EuWO4 [I41/a]; r2SCAN+rVV10; calculated band gap: 0.21 eV
TmPO4 [I41/amd]; LDA; highest phonon at Γ with LO-TO splitting: 1197 cm⁻¹